DFT results

1. Rb₃LiBr₄ [Pmmn, orthorhombic]: r²SCAN+rVV10 ΔE_f -1.91 eV atom⁻¹
2. Nb₄C₃S₂ [P3̄m1, trigonal]: vdW-DF3-opt2 ΔE_f -0.83 eV atom⁻¹
3. Mo4O9F3 [R3]: r2SCAN ΔE_f -2.26 eV atom⁻¹
4. TiTa₁₀Nb₃C₇ [P3, trigonal]: r2SCAN ΔE_f -0.68 eV atom⁻¹